Within hybrid DFT (HSE06), an O-vacancy defect close to the Al<sub>2</sub>O<sub>3</sub>-on-GaAs(001) interface (GaAs termination: As) (2.2 Å into the amorphous Al2O3 from interface 1, the upper As-terminated (001) face of GaAs against Al2O3, at a site bonded to 4 Al) (remark: one site in one model; a nearby site is lower; a lower state of another sort isn't counted; includes a wider rearrangement of the stack; not converged with the cell's size; a lower structure may be missing; this method missed its lab check) is found to have an E(+2/0) − E<sub>V</sub>, with E<sub>V</sub> of GaAs of 0.25 eV, a depth of the (+2/0) level below the GaAs conduction band minimum of 1.00 eV, a (+2/0) charge transition level above the VBM of amorphous Al<sub>2</sub>O<sub>3</sub> of 4.20 eV and a thermodynamic transition level (+2/0), energy below the conduction band minimum of amorphous Al<sub>2</sub>O<sub>3</sub> of 1.24 eV.